## O interstitial defect in amorphous InGaZnO4, cooling rate = 3 K/ps, at a site where it rests at charge 0 as a peroxide ion, with O bonded to Ga at 1.89 Å, In at 2.19 Å, and O bonded to Zn at 1.96 Å, In at 2.25 Å, Ga at 2.33 Å
HSE06 results
remark: a learned potential made the glass; not checked against measurements, and a related check on crystals missed; the RPA puts such levels lower in energy; one site in one model
(0/2−) thermodynamic transition level below the conduction band edge: 1.18 eV